CoCp(CO)2 adsorbed on hydroxylated wurtzite ZnO(0001), with 5.6 bridging OH per nm², coverage 0.92 × 10¹⁴ cm⁻², molecular state; r²SCAN+rVV10 (remark: the slab has an unscreened polarization field; a bond of the surface opens); shortest bond length between an Co atom of the adsorbate and an Zn atom of the surface: 2.53 angstrom; shortest bond length between an O atom of the adsorbate and an Zn atom of the surface: 2.00 angstrom; shortest bond length between an C atom of the adsorbate and an O atom of the surface: 1.30 angstrom; largest-magnitude change in Co-C bond length on adsorption (signed): 0.195 angstrom; largest-magnitude change in C-O bond length on adsorption (signed): 0.127 angstrom; largest change in C-C bond length on adsorption: -0.018 angstrom